formula, case, method, remark, Arrhenius activation energy of molecular desorption (250 °C) [eV], log10 of the prefactor of molecular desorption in s⁻¹ (250 °C), log10 of the rate constant of molecular desorption in s⁻¹ (150 °C), log10 of the rate constant of molecular desorption in s⁻¹ (250 °C), log10 of the rate constant of molecular desorption in s⁻¹ (350 °C)
clean iridium (111) surface, "bis(ethylcyclopentadienyl)ruthenium adsorbed on a full inhibitor layer of aniline (bound by aniline → aniline*; 1.3 per nm²), less one molecule per cell,, 1.59 nm² periodic slab model", transition-state theory on r2SCAN+rVV10, not checked against measurements; with estimated vibrations, 1.24, 18.2, 3.5, 6.3, 8.2